DFT results

Crystal	Case	Functional	Remark	Result
protolytic ligand substitution of MoF6(g) with (CH3)2NNH2(g) that produces Mo(CH3N(CH3)NH)F5(g) and releases HF(g)	-	PBE0-D3(BJ)//ωB97X-D3(BJ)	the same calculation in ωB97M-V missed its lab check on transition metals' reaction enthalpies	enthalpy change from reactants to products at 298 K -53.2 kJ/mol
the gas-phase silylation MoO2F2 + Si2H6 → MoO2(SiH3)F + SiH3F	-	CCSD(T)//ωB97X-D3(BJ)	not checked against measurements; a species has a lower, rearranged form	enthalpy change from reactants to products at 298 K -26.1 kJ/mol
gas-phase reaction Nb((CH3)3CN)(N(CH3)2)3 → Nb(N(CH3)2)3 + (CH3)3CN	-	r2SCAN+rVV10//PBE0-D3(BJ)	not checked against measurements; a species has a lower, rearranged form	molar enthalpy of reaction at 298 K 529.2 kJ/mol
gas-phase formation of HfCl3I and AlClI2 from HfCl4 and AlI3 via ligand exchange	-	PBE0-D3(BJ)//ωB97X-D3(BJ)	not checked against measurements	enthalpy change from reactants to products at 298 K 7.5 kJ/mol
gas-phase reaction CHF3 → CHF2 + F	-	CCSD(T)//PBE0-D3(BJ)	not checked against measurements	molar enthalpy of reaction at 298 K 527.9 kJ/mol
the gas-phase reaction Al(EtCp)(CH3)2 → Al(CH3)2 + EtCp	-	ωB97M-V//PBE0-D3(BJ)	not checked against measurements	molar enthalpy of reaction at 298 K 339.9 kJ/mol
gas-phase reaction Ir(EtCp)(chd) → Ir(CH3)(chd) + cyclo[C(CH2)CHCHCHCH]	chd: 1,3-cyclohexadiene	r2SCAN-D4//PBE0-D3(BJ)	not checked against measurements	molar enthalpy of reaction at 298 K 321.5 kJ/mol
gas-phase formation of SiH(CH3)3 and BH2CH3 from Si(CH3)4 and BH3 via ligand exchange	-	PBE0-D3(BJ)//ωB97X-D3(BJ)	not checked against measurements	enthalpy change from reactants to products at 298 K -12.7 kJ/mol
the gas-phase reaction Mg(NEtMe)2 + NH3 → Mg(NH2)(NEtMe) + HNEtMe	-	ωB97M(2)//PBE0-D3(BJ)	not checked against measurements	reaction enthalpy change, ΔH_rxn (298 K) -3.0 kJ/mol
the gas-phase reaction Ti(NMe2)4 + H2 → TiH(NMe2)3 + HNMe2	-	ωB97M(2)//PBE0-D3(BJ)	not checked against measurements	reaction enthalpy change, ΔH_rxn (298 K) 88.8 kJ/mol
gas-phase reaction AlHBr2 → AlBr + HBr	-	r2SCAN-D4//PBE0-D3(BJ)	the same calculation in ωB97M-V missed its lab check	molar enthalpy of reaction at 298 K 229.4 kJ/mol
gas-phase reaction cyclo[C(CHCH2)CHCHCHCHCH] → cyclo[C(CHCH)CHCHCHCHCH] + H	-	rev-vdW-DF2//PBE0-D3(BJ)	not checked against measurements	molar enthalpy of reaction at 298 K 458.3 kJ/mol
gas-phase reaction Ti(MeCp)Et3 → Ti(MeCp)HEt2 + C2H4	-	r2SCAN-D4//PBE0-D3(BJ)	not checked against measurements	reaction enthalpy change, ΔH_rxn (298 K) 122.2 kJ/mol
gas-phase reaction SeHEt → SeH2 + C2H4	-	CCSD(T)//PBE0-D3(BJ)	not checked against measurements	reaction enthalpy change, ΔH_rxn (298 K) 84.1 kJ/mol
gas-phase reaction HfCl4 + cyclo[OSiH2OSiH2] → Hf(OSiH2OSiH2Cl)Cl3	second reactant: a molecular model of a siloxane ring of two Si; surface modeled: silica	PW6B95-D3(BJ)//ωB97X-D3(BJ)	not checked against measurements; the new group bends back onto the metal, which a surface may not allow	enthalpy change from reactants to products at 298 K -130.3 kJ/mol
the gas-phase protolysis InF3 + HCl → InClF2 + HF	-	PW6B95-D3(BJ)//ωB97X-D3(BJ)	-	enthalpy change from reactants to products at 298 K -61.8 kJ/mol